Computed values

We ran RPBE//r2SCAN+rVV10 on the reaction AsH3(g) → AsH2* + H* (dissociative adsorption; AsH2 goes to the In atom and H to the P atom) at the two atoms of one dimer (bare In and bare P) on clean mixed-dimer InP(001)-(2×4) surface (2.77 nm² slab cell) (remark: not checked against measurements) and found that its adsorption energy of the reactant before it reacts (negative values mean binding) is 0.03 eV and its reaction energy from separated reactants to product is -0.69 eV.
We ran HSE on a Si dangling bond (backed by three Si) with added F near the interface of SiO2 on Si(001) (0.8 Å into the Si from interface 2) (remark: one site in one model; the site was built around H, so may be tight; a lower structure may be missing; not checked against measurements) and found that its energy released on trapping interstitial fluorine from 7.0 Å inside the silicon (positive if bound, Fermi energy at the silicon valence band top) is 2.38 eV, its energy released on capture of an interstitial F atom from 7.0 Å inside the Si with the Fermi level midway between the VBM and CBM of Si is 2.94 eV and its binding energy EB in the n-type limit (EF at the Si CBM, reference: F interstitial 7.0 Å into the Si, positive means bound) is 2.63 eV.